[HSE06] N on O's site in amorphous In-Zn oxide (In:Zn = 2:1), at an O site originally bonded to In at 2.07 Å, In at 2.15 Å, In at 2.23 Å, In at 2.52 Å (remark: a learned potential made the glass; not checked against measurements, and a related check on crystals missed; a single hole may be bound too weakly; one site in one model): effective correlation energy U = -0.53 eV
[r2SCAN] CsCl-type RuAl(110) with one surface Ru vacancy per cell, 101 Å² surface cell (remark: not checked against measurements): fraction of reflected electrons that keep their in-plane wavevector = 0.65, fraction of electrons reflected into another band = 0.35
[r2SCAN-D4//ωB97X-D3(BJ)] gas-phase reaction Ru(chd)(CO)2 + Si(OH)(NH2)3 → RuH(OSi(NH2)3)(chd)(CO)2, second reactant: a molecular model of a silanol on nitride; surface modeled: silicon nitride; chd: 1,3-cyclohexadiene (remark: not checked against measurements; the new group bends back onto the metal, which a surface may not allow): reaction enthalpy at 298 K = -53.5 kJ/mol
[r2SCAN] amorphous In-Zn-O with In:Zn = 1:5, Zn atom (bonded to 4 O; 3.75 Å from the defect) at interstitial H (charge -1; as H on metal; nearest metals Zn at 1.6 Å, In at 2.1 Å, Zn at 2.6 Å, Zn at 3.2 Å and Zn at 3.2 Å) (remark: not checked against measurements; a learned potential made the glass; usually not the lowest form at this charge; without the cell's charged background, about 0.2 eV higher per unit of positive charge; with the core hole its sign may differ): initial-state Zn 1s binding-energy shift (relative to its element's mean in the defect-free film) = -0.16 eV, initial-state Zn 1s binding-energy shift (relative to the same atom without the defect) = -0.04 eV
[HSE06] wurtzite Al0.67Sc0.33N with O on 6.25% of the anion sites and compensating vacancies on 2.08% of the cation sites, stress-free, one quasi-random Al31Sc16N45O3 cell, single domain (remark: not checked against measurements): elastic constant C11 = 301 GPa, elastic constant C12 = 145 GPa, elastic constant C13 = 124 GPa, elastic constant C33 = 205 GPa, elastic constant C44 = 100 GPa
[RPBE on r2SCAN+rVV10 geometries] a shorted capacitor of wurtzite AlN (0001) between Pt(111) electrodes, 10 cation planes thick, fcc Pt strained to fit the film, abrupt single-domain model (remark: the same calculation in r2SCAN+rVV10 missed its lab check; an electrode reconstructed; includes any change in the interface's bonding): change in the electron barrier on polarization switching (pointing away from the electrode minus toward it) = -0.03 eV
[optB88-vdW//rev-vdW-DF2] CH3CH(CH3)CH3 adsorbate on the N/Ti-terminated TiN(100) facet (remark: the same calculation in rev-vdW-DF2 missed its lab check): adsorption energy (negative if bound) = -0.53 eV, formation energy (against CH4(g) and H2(g)) = 1.38 eV
[r2SCAN + T-matrix and Boltzmann transport] monoclinic hafnia in P21/c, No. 14, H-for-O substitution, threefold O site, charge +1, no free-carrier scattering, 1e20 defects/cm³ (remark: this method missed its lab check on dopants that give free carriers; the defect's scattering is probably a little low; the host's anharmonic force constants fit less well than usual): mean phonon-defect scattering rate (1.5 THz) = 1.2 ns⁻¹, mean phonon-defect scattering rate (2 THz) = 4.6 ns⁻¹, mean phonon-defect scattering rate (3 THz) = 18 ns⁻¹, mean phonon-defect scattering rate (4 THz) = 26 ns⁻¹, mean phonon-defect scattering rate (6 THz) = 45 ns⁻¹, mean phonon-defect scattering rate (8 THz) = 57 ns⁻¹
[ωB97M-V//r2SCAN+rVV10] amorphous Al2O3 with 7.2×10¹⁴ OH/cm², tetrakis(dimethylamido)hafnium adsorbed on a full inhibitor layer of acetic acid (bound by AcOH + OH* → C2H3O2* + H2O; 5.4 per nm²), 1.11 nm² cell (remark: not checked against measurements; one patch of a glass that a learned potential made; the reference layer relaxed to a lower form; the slab has a lower form): molecular adsorption energy (negative if bound) = -1.14 eV
[DD-RSH-CAM] monoclinic ZrO2 in P21/c, H on O's site, on the 4e site with 3 Zr + 1 O neighbours at a mean 2.21 Å: distance from the H atom to its nearest neighbour, Zr (charge +1) = 2.13 Å, displacement of the H atom from the lattice site (charge +1) = 0.06 Å, distance from the H atom to its nearest neighbour, Zr (charge 0) = 2.12 Å, displacement of the H atom from the lattice site (charge 0) = 0.07 Å, distance from the H atom to its nearest neighbour, Zr (charge -1) = 2.06 Å, displacement of the H atom from the lattice site (charge -1) = 0.32 Å
[HISS + transition-state theory with a kT/h prefactor] O dangling bond (backed by one Si) near the interface of SiO2 on the polar faces of 4H-SiC, 3.3 Å into the amorphous SiO2 from interface 1, the Si face, (0001), of 4H-SiC against SiO2, total charge 0, reaction: O-H → bare O + H on a nearby anion (remark: one path at one site in one model; not checked against measurements): log10 of the zero-point-corrected forward rate per second (at 125 °C) = -21.5, log10 of the zero-point-corrected forward rate per second (at 400 °C) = -7.2
[r2SCAN-D4//ωB97X-D3(BJ)] gas-phase dipolar dissociation e⁻ + RhF(CO)3 → RhF(CO)2⁻ + CO⁺ + e⁻ (remark: not checked against measurements): thermochemical threshold energy at 0 K = 13.06 eV